First-principles data

According to LDA, a two-dimensional (2D) nanosheet of CdSiSeTe₂ has a computed energy gap of 0.00 eV. At the r2SCAN level, MgCdO2 (space group P-4m2) shows a computed energy gap of 1.52 eV. At the revPBE+D3(BJ) level, Ga₂Al₂N₂PAs (space group P1) (periodic 2/2 multilayer) shows a computed energy gap of 0.00 eV. According to PBE+D3(BJ), a two-dimensional (2D) nanosheet of AsSbSe₂Te (2L, θ = 180°, Se atop As) has a computed energy gap of 0.48 eV.